At the PBE level, rhombohedral ordered ScIn0.5Ga0.5O3 [#146] shows an E_mix (ref. ScInO3 and ScGaO3, both R32) of -1.132 meV atom⁻¹.